First-principles data

We ran r²SCAN+rVV10 on rhombohedral NaIn$_5$Se$_5$S$_3$ (space group R3m, rhombohedral) and found that its modulus of rigidity (G) is 13 GPa and its Young's modulus E is 37 GPa.

We ran DFT (r2SCAN) on LaRh2Be2 (space group I4/mmm) (no spin) and found that its modulus of rigidity (G) is 46 GPa and its Young's modulus E is 114 GPa.

We ran DFT (r2SCAN) on orthorhombic LiOsB (space group Fdd2, orthorhombic) and found that its modulus of rigidity (G) is 65 GPa and its Young's modulus E is 171 GPa.

We ran r²SCAN+rVV10 on beta-HgS and found that its modulus of rigidity (G) is 13 GPa and its Young's modulus E is 37 GPa.

When hexagonal HfCo$_2$Be$_3$ (space group P6/mmm, hexagonal) is calculated with DFT (PBE), the modulus of rigidity (G) is 80.9 GPa and the Young's modulus E is 208 GPa.

We ran DFT (r2SCAN) on tetragonal Th$_2$Si (space group I4/mcm, tetragonal) and found that its modulus of rigidity (G) is 44 GPa and its Young's modulus E is 112 GPa.

We ran DFT (PBE) on tetragonal ErPt$_2$Si$_2$ (space group P4/nmm, tetragonal) and found that its modulus of rigidity (G) is 30.9 GPa and its Young's modulus E is 87 GPa.

When tetragonal Ni$_2$B (space group I4/mcm, tetragonal) is calculated with DFT (r2SCAN), the modulus of rigidity (G) is 113.7 GPa and the Young's modulus E is 300 GPa.

When orthorhombic Li$_4$NiN$_2$ (space group Immm, orthorhombic) is calculated with DFT (r2SCAN), the modulus of rigidity (G) is 28 GPa and the Young's modulus E is 71 GPa.

We ran DFT (r2SCAN) on NaRu2As2 (space group I4/mmm) (no spin) and found that its modulus of rigidity (G) is 39 GPa and its Young's modulus E is 100 GPa.

When orthorhombic AgAlSnS$_4$ (space group Imma, orthorhombic) is calculated with DFT (r2SCAN), the modulus of rigidity (G) is 30 GPa and the Young's modulus E is 80 GPa.

When triclinic TlHgF$_2$ (space group P$\bar{1}$, triclinic) is calculated with r²SCAN+rVV10, the modulus of rigidity (G) is 10.1 GPa and the Young's modulus E is 27.4 GPa.